r²SCAN+rVV10 gives the reaction C7H18NSi* → CH2* + C6H16NSi* at a full inhibitor layer of (diethylamino)trimethylsilane (bound by SiMe3(NEt2) → SiC7H18N* + ½ H2; 1.9 per nm²) on bare Ru(0001) (1.57 nm² cell) an atoms-in-molecules (AIM) charge of the reacting Ru atom at the transition state of 0.10 e, an atoms-in-molecules (AIM) charge of the reacting Si atom at the transition state of 2.66 e, an atoms-in-molecules (AIM) charge of the reacting C atom at the transition state of -0.90 e and an atoms-in-molecules (AIM) charge of the reacting N atom at the transition state of -1.40 e.